Calculated properties

Si(100)-(2×1), with one H on each dimer atom, etch step (*Ge)2(*SiH)SiF + HF(g) + H2O(g) → (*Ge)2SiF2 + *SiH2 + H2O(g) (HF breaking the Si-Si dimer bond, with H2O as the proton's relay; Ge in place of two of the site's Si neighbours), 1.18 nm² cell | transition-state theory on ωB97M-V//r2SCAN+rVV10 (remark: r2SCAN+rVV10 missed its lab check on barriers) | log10 of the rate constant of crossing the barrier in s⁻¹ (from the adsorbed state, 25 °C): -6.9 | log10 of the rate constant of crossing the barrier in s⁻¹ (from the adsorbed state, 250 °C): 0.8 | log10 of the rate constant of crossing the barrier in s⁻¹ (from the adsorbed state, 600 °C): 4.9